Simulation summary

V4Cu2CN (P-3m1) was studied in DFT-PBEsol, where its bulk resistivity at room temperature equals 41 micro-ohm cm.
CuAl3 (C2/m) was studied in DFT-PBEsol, where its bulk resistivity at room temperature equals 5 micro-ohm cm.
Ti6Al2P (P-62m) was studied in DFT-r2SCAN, where its bulk resistivity at room temperature equals 36 micro-ohm cm.
HfVW2 (Cmmm) was studied in DFT-PBEsol, where its bulk resistivity at room temperature equals 17 micro-ohm cm.
W3VGeSi7 (P4mm) was studied in DFT-r2SCAN, where its bulk resistivity at room temperature equals 24 micro-ohm cm.
Sc3Sb2Se (P-3m1) (same cell size and shape as Y3Sb2Se) was studied in DFT-PBEsol, where its bulk resistivity at room temperature equals 56 micro-ohm cm.
TaNiAl2 (P4/mmm) was studied in DFT-PBEsol, where its bulk resistivity at room temperature equals 16 micro-ohm cm.
alpha-aluminium (-3.6% uniaxial strain parallel to [111]) was studied in DFT-r2SCAN (remark: doubtful: the cell may not be fully relaxed), where its bulk resistivity at room temperature equals 2 micro-ohm cm. Measurements on unstrained Al (fcc, Fm-3m) find a resistivity of 2.65 μΩ cm (300 K).
TiTaAuC (R3m) was studied in DFT-r2SCAN, where its bulk resistivity at room temperature equals 37 micro-ohm cm.
Within DFT-PBEsol, NiCu3 (Cmmm) is found to have a bulk resistivity at room temperature of 3 micro-ohm cm. In experiments on Cu0.75Ni0.25 (alloy, Fm-3m), the resistivity is 30.6 μΩ cm (polycrystal, 293 K, annealed, nominal composition).
Within DFT-r2SCAN, Cu6AlGe (P-6m2) is found to have a bulk resistivity at room temperature of 6 micro-ohm cm.
Within DFT-r2SCAN, YTaGa (P4/nmm) is found to have a bulk resistivity at room temperature of 25 micro-ohm cm.
BaAuGe2 (R-3m) was studied in DFT-r2SCAN, where its bulk resistivity at room temperature equals 32 micro-ohm cm.
CaLaS2 (R-3m) was studied in DFT-r2SCAN, where its bulk resistivity at room temperature equals 36 micro-ohm cm.
TiCuAl (P6_3/mmc) was studied in DFT-PBEsol, where its bulk resistivity at room temperature equals 46 micro-ohm cm.
VTa (P4/nmm) was studied in DFT-r2SCAN (remark: doubtful), where its bulk resistivity at room temperature equals 37 micro-ohm cm.